Q³ α-cristobalite SiO2(101) surface (4.9 SiOH nm⁻²), band of the rock of CH3 bonded to C (the lower in wavenumber of 2 such; one mode per cell) at the reacting site after the step O-H* + Hf(MeCp)2Me(OMe) → O-Hf(MeCp)Me(OMe)* + MeCpH, slab model with a cell area of 1.6 nm² by rev-vdW-DF2 (remark: such values missed their lab check in r2SCAN+rVV10; the product may have lower forms) => harmonic vibrational frequency 964 cm^-1